Q: What does r²SCAN give for Cs2ICl5(100) surface [P2_1/m, No. 11]?
A: The surface formation energy is 0.11 J m⁻².

Q: What does r²SCAN give for the (100) surface of Bi2Ti2O7 [P41]?
A: The E_vac − E_VBM is 6.25 eV.

Task: estimate the r2SCAN+rVV10 result for Y4CoSc3W4O24 [P1].
Answer: E_f -3.13 eV atom⁻¹

Q: What does r2SCAN+rVV10 give for Rb2LiYCl6 [Fm-3m]?
A: The computed E_gap is 5.44 eV.

Q: What does r²SCAN give for Pt5HgZn4(001) surface [P4/mmm, No. 123]?
A: The surface formation energy is 1.06 J m⁻².

Q: What does r2SCAN+rVV10 give for RhPtSb [Pnma] (remark: with spin-orbit coupling)?
A: The energy above the lowest-energy combination of other phases is 67 meV/atom.

Task: estimate the r2SCAN+rVV10 result for 2H-SnS2 [P-3m1, No. 164].
Answer: net magnetization 0.00 Bohr magnetons per atom

Task: estimate the r²SCAN result for P [I213].
Answer: net magnetization 0.00 Bohr magnetons per atom

Q: What does PBEsol give for VW(010) surface [Cmmm, No. 65]?
A: The surface formation energy is 3.22 J m⁻².

Task: estimate the r²SCAN result for Mg2GaSbN4(011) surface [Pc, No. 7] (remark: may be polar).
Answer: surface formation energy 1.55 J m⁻²

Q: What does r2SCAN+rVV10 give for AgMoOF5(001) surface [P-1, No. 2]?
A: The surface formation energy is 0.13 J m⁻².

Task: estimate the r2SCAN+rVV10 result for Ag2SiS3 [Cmc21].
Answer: density ρ 4.51 g/cm3, energy above the lowest-energy combination of other phases 16 meV/atom and E_coh per atom 3.85 eV atom⁻¹
In the lab, Ag2SiS3 (monoclinic, P21/c) shows a density of 4.3988 g/cm³ (calculated from X-ray cell).

Task: estimate the the bands' velocities (r2SCAN, with PBEsol's spin-orbit correction) result for ZrTa2B6 [P6/mmm, No. 191] (spin-orbit: if heavy).
Answer: plasma energy ħω_p calculated with r2SCAN, including any SOC shift 6.91 eV

Task: estimate the r2SCAN+rVV10 result for the (10-11) surface of Ba3Sr3Ag4Te14 [P-3].
Answer: surface formation energy 0.50 J m⁻²

Task: estimate the r²SCAN result for Li3YN2 [Ia-3].
Answer: net magnetization 0.00 Bohr magnetons per atom

Task: estimate the r2SCAN, at 300 K with vibrations result for BaSrLa4Be2O10 [P2_1, No. 4].
Answer: vibrationally corrected r²SCAN volume at 300 K 13.85 Å^3/atom

Q: What does r2SCAN+rVV10 give for K4Pr2Se3S4 [P2]?
A: The E_f is -1.66 eV atom⁻¹.

Task: estimate the the Bethe-Salpeter equation for an X-ray absorption spectrum (on r2SCAN's bands) result for SF4 [Fdd2, No. 43].
Answer: X-ray absorption cross section at the first maximum of the sulfur K edge from the Bethe–Salpeter equation 0.71 Mb

Task: estimate the r2SCAN+rVV10 result for Cs2W3Mo3Te6 [P-6].
Answer: shear elastic modulus 19 GPa and elastic modulus 47 GPa

Task: estimate the Boltzmann equation in r2SCAN result for Rb4ZnP2 [R-3m, No. 166] (temperature: 300).
Answer: r²SCAN-calculated mean κph at 300 K 0.95 W m⁻¹ K⁻¹, lowest directional κL at 300 K (r2SCAN, phonon BTE) 0.80 W m⁻¹ K⁻¹, ratio of maximum to minimum directional lattice thermal conductivity at 300 K from the Boltzmann transport equation with the r2SCAN functional 1.28, average phonon broadening relative to mode frequency at 300 K from the BTE with the r2SCAN functional 4.58 % and off-diagonal share of the lattice thermal conductivity at 300 K from r2SCAN Boltzmann transport 10.08 %

Task: estimate the r2SCAN+U result for Cu2FeRhO4 [P2/m, No. 10].
Answer: compression modulus 168 GPa

Q: What does r2SCAN+rVV10 give for MgIn2Cl6 [R3]?
A: The volume is 26.2 Å^3/atom.

Task: estimate the HSE06 with spin-orbit coupling result for Sb2PTe3I3 [P31m].
Answer: overall single-axis fraction of the CBM spin texture (HSE06) 50 %, valence-band-edge valley splitting calculated with HSE06 0.000 meV and difference between the minimum direct gap and the fundamental gap (HSE06+SOC) 0.01 eV

Q: What does PBEsol, at 300 K with vibrations give for LaTiSbO6 [P6322]?
A: The PBEsol volume at 300 K including vibrational effects is 13.62 Å^3/atom.

Task: estimate the r2SCAN with the gap of HSE06, with independent particles result for KNaGdScS4 [P2_1/m, No. 11].
Answer: extinction coefficient κ of the film at a wavelength of 193 nm 1.15 and film refractive index at 193 nm 2.23

Q: What does HSE06+D3 give for LiBe3NOF8 [R3]?
A: The E_f is -2.67 eV atom⁻¹.

Q: What does r2SCAN+rVV10 give for Rb3In10Sb7 [Cc, No. 9]?
A: The density ρ is 5.37 g/cm3, the energy above the lowest-energy combination of other phases is -5 meV/atom and the E_coh per atom is 2.75 eV atom⁻¹.

Task: estimate the r²SCAN result for Pb2ZrTiO6 [P4mm, No. 99].
Answer: E_f -2.62 eV atom⁻¹

Q: What does Meep, on r2SCAN give for Os3O8 [Cmmm] (gap: HSE06, wavelength: 365, period: 100, width: 30, height: 150)?
A: The wire-grid extinction ratio (ER) at λ = 365 nm is 12.6 dB and the wire-grid transmission for the passed polarisation at 365 nm is 66 %.

Task: estimate the r²SCAN result for SrCaTi2Pd4Sb4(101) surface [I-4, No. 82] (remark: may be polar).
Answer: surface formation energy 1.00 J m⁻²

Task: estimate the r2SCAN, from the elastic constants result for Cs2SmReN4 [Pmn21].
Answer: vL (polycrystal) 3.64 km/s, vt (polycrystal) 1.87 km/s and Debye characteristic temperature from elastic data 218 K

Q: What does r²SCAN give for Os2TaAl [Fm-3m, No. 225]?
A: The net magnetization is 0.00 Bohr magnetons per atom.